1. amorphous gallium zinc oxide with an atomic Ga:Zn ratio of 5:1, Ga atom (bonded to 4 O at 1.82 to 1.88 Å) (the lower in coupling of 2 such), quenched structure 5, no defects: HSE06 on r²SCAN geometries (remark: such values missed their lab check; a learned potential made the glass) C_Q(⁷¹Ga) -9.2 MHz
2. amorphous indium gallium oxide with an atomic In:Ga ratio of 1:5, Ga atom (bonded to 5 O at 1.88 to 2.00 Å) (the lower in coupling of 2 such), quenched structure 5, no defects: HSE06 on r²SCAN geometries (remark: such values missed their lab check; a learned potential made the glass) C_Q(⁷¹Ga) 10.2 MHz